Calculations on OOH(ads) on O-precovered Ir(111) with an O areal density of 9.7 × 10^14 cm⁻² (surface cell area 1.03 nm²) with rev-vdW-DF2 (remark: the layer rearranges into a higher form than its reference, and a lower one may exist; the search may have missed a lower arrangement of the layer) yield a net Bader charge of the adsorbate of -0.32 e, a change in work function due to adsorption of -0.04 eV and an ω_max of the adsorbate (harmonic) of 3513 cm-1. With LAK, we obtain for La substituting for Hf in a TiN(001)/monoclinic HfO₂(010)/TiN(001) stack carrying 3.7 extra O atoms per nm² (in monoclinic HfO₂, 8.4 Å from the outermost electrode layer at interface 1, site with 7 O nearest neighbours, areal density 9.4×10¹³ cm⁻²) (remark: one site in one model) a defect charge q for the Fermi level at that of the electrode of -1 e, a defect-to-electrode electron transfer (Bader charge analysis) of -0.42 and a Bader charge of the La atom of 2.17 e. With r2SCAN meta-GGA, we obtain for a boron-on-gallium substitution adjacent to a lithium-on-gallium substitution (B(Ga)–Li(Ga)) in wurtzite gallium mononitride (charge state -2) a q_Bader(N) for one atom 1.0 Å from the defect center of -1.83 e, an average net Bader charge of 2 nitrogen atoms at a distance of 2.3 Å from the defect centre of -1.71 e, an average net Bader charge of 2 nitrogen atoms at a distance of 2.6 Å from the defect centre of -1.65 e, an average net Bader charge of 4 gallium atoms at a distance of 2.6 Å from the defect centre of 1.60 e, a q_Bader(N) for one atom 3.1 Å from the defect center of -1.71 e and a q_Bader(N) for one atom 3.4 Å from the defect center of -1.65 e. Calculations on gaseous InCl3(PH3) (name: trichloro(phosphine)indium) with binary-encounter-Bethe (BEB) theory on G0W0 levels//ωB97X-D3(BJ) (remark: not checked against measurements) yield a total ionization cross section at an incident electron energy of 12 eV of 0.442 Å², a total ionization cross section at an incident electron energy of 15 eV of 3.13 Å², a total ionization cross section at an incident electron energy of 20 eV of 7.73 Å², a total ionization cross section at an incident electron energy of 30 eV of 13.7 Å², a total ionization cross section at an incident electron energy of 50 eV of 18.3 Å² and a total ionization cross section at an incident electron energy of 70 eV of 19.0 Å². With r²SCAN+rVV10//rev-vdW-DF2, we obtain for H transfer from adsorbed CH₃CH(CH₃)NCHCH to the Ni/Si-terminated NiSi(010) surface (unit cell with b < a < c) to give CH₃CH(CH₂)NCHCH* and H* (remark: not checked against measurements) a reaction energy E_rxn, non-interacting separate adsorbates of -0.74 eV. Calculations on OH⁻-induced splitting of Ti(OH)₃-OTi(OH)₃ (TiO₂ model cluster) at its Ti–O bond under aqueous conditions (hydrolytic pathway, 1 M etchant, 4 added explicit waters) with ωB97M-V/C-PCM//B3LYP-D4 (remark: this method missed its lab check; the change with temperature is unreliable; the metal has fewer neighbors than in many solids, so may react far more easily than its film; the metal may hold too few waters; ωB97M-V's barriers on metals are below measured ones; forms with a further bridge, which can be much lower, were left out) yield a common logarithm of the transition-state theory (TST) rate per bond per second in 1 molar etchant at 80 °C of 7.3. With LAK on r²SCAN geometries, we obtain for an O atom (bonded to 2 Ga and 1 Zn; 3.40 Å from the defect) at interstitial H (charge -1; as a hydroxyl; nearest metals Ga at 2.4 Å, Zn at 2.6 Å, In at 3.0 Å, Ga at 3.1 Å and Ga at 3.5 Å) in amorphous indium gallium zinc oxide with an atomic ratio of In:Ga:Zn = 1:2:1 (remark: such values missed their lab check; a learned potential made the glass; it may ionize in a larger cell; metals trap two of the electrons, and in HSE06 such forms are almost never as stable as charge +1; the sign means little, as η is near 1) a ¹⁷O quadrupolar coupling constant C_Q of -4.92 MHz. Calculations on MgZnO₂ (Pmc21) with Al replacing 12.5% of the Zn atoms, i.e. 2.6×10²¹ Al atoms per cm³ (chemically ordered alloy, periodic neutral impurities, r2SCAN lattice of the undoped host, spin-orbit coupling neglected) with LAK on r²SCAN geometries (remark: not checked against measurements) yield a change in energy with doping of the lowest level arising from valence band edge splitting of -0.500 eV, a VBM spectral weight (lowest split component) of 11 %, a doping shift ΔE_v of the second-lowest-energy component of the split VB edge of -0.055 eV and a share of the valence-band-edge spectral weight in the second-lowest split level of 72 %.